Formula, Space group, Theory, Calculated direct gap Eg^dir [eV], Bandgap calculated with spin–orbit coupling (SOC) [eV]
Sn5Ge3Br16, Cm, r2SCAN+rVV10, 2.63, 2.49